Crystal	Space group	Method	r²SCANh bandgap Eg [eV]	r²SCANh direct–fundamental gap difference [eV]
CoFeLi₂O₄	P2/m	r2SCANh	2.32	0.00